Computed values

[r²SCAN+rVV10] pyrite-type ruthenium(IV) sulfide (Pa-3, No. 205), (100)-oriented surface: specific surface energy = 1.54 J m-2
[r²SCAN+rVV10] PtGa15Ge4Sb8Te4 (Cm), (001) surface: specific surface energy = 0.74 J m-2
[r²SCAN] antiperovskite Fe3CuN: E_f = 0.00 eV atom⁻¹
[r²SCAN+rVV10] CaHg2 (P6/mmm, No. 191): B0 = 50 GPa
[HSE06] Rb3GeO3(NH2) (P-1, No. 2): computed minimum direct band gap = 4.79 eV
[the study of adsorption in HSE06 (starting from r²SCAN's structures)] tetragonal tungsten silicide (I4/mmm, No. 139), (001)-oriented surface: nitrogen adsorption energy calculated with the HSE06 hybrid functional = -0.76 eV, oxygen adsorption energy calculated with the HSE06 hybrid functional = -0.29 eV, ΔΔE_ads(N − O) from HSE06 hybrid DFT = -0.474 eV
[r²SCAN] Tb3GaS2 (Immm, No. 71), (103)-oriented surface: E_vac − EF = 3.24 eV
[r²SCAN+rVV10] BaCuSn3 (I4mm, No. 107): magnetic moment = 0.00 μB per atom
[r²SCAN] LiSc2O3 (C2/m, No. 12): cell volume per atom = 10.3 Å³/atom
[r²SCAN] Zr26FeP27 (Fm-3m, No. 225): cell volume per atom = 18.4 Å³/atom
[r²SCAN] W3B2 (I41/amd): E_f = -0.28 eV atom⁻¹
[r²SCAN] MnPdTe4 (C2/m): B0 = 37 GPa